Within r2SCAN meta-GGA, interstitial F in monoclinic HfO2 (P21/c) (charge -1) is found to have a minimum principal value of the onsite force-constant tensor Φii of the fluorine atom of 4.3 eV/Å², an on-site force constant of F along the intermediate principal axis of 11.4 eV/Å² and an on-site force constant of F along the stiffest direction of 16.0 eV/Å².
Within HSE06 hybrid DFT, a F interstitial in diamond (C) (q = -1) (remark: from a small supercell, whose images affect the defect strongly; rough, as an atom is too loosely held to be harmonic) is found to have a minimum principal value of the onsite force-constant tensor Φii of the fluorine atom of 4.8 eV/Å², an on-site force constant of F along the intermediate principal axis of 5.1 eV/Å² and an on-site force constant of F along the stiffest direction of 96.9 eV/Å².